We ran PET-OMat-S (machine-learned potential) on trigonal ordered CdS₀.₅Se₀.₅ [#156] (10 GPa) and found that its atomic volume is 23.3 Å^3/atom.
We ran PBEsol on rhombohedral Nb₃V₂N₅ [#166] and found that its atomic volume is 9.7 Å^3/atom.